According to PET-MAD-S 1.6 (machine-learned potential), L21 TiRu<sub>2</sub>Si has a mean atomic volume of 13.2 Å^3/atom.